Simulation summary

Task: estimate the r2SCAN result for AlNi4Ca4 (C2/m).
Answer: calculated band gap 0.00 eV

Q: What does PBEsol give for ordered Sc0.25Al0.5Ga0.25N (Cmmm)?
A: The calculated band gap is 2.07 eV.

Task: estimate the r²SCAN+rVV10 result for Ru4Ag3InCo2 (Amm2).
Answer: calculated band gap 0.00 eV

Q: What does PBEsol give for Zn3Pt2Er (P6/mmm)?
A: The calculated band gap is 0.00 eV.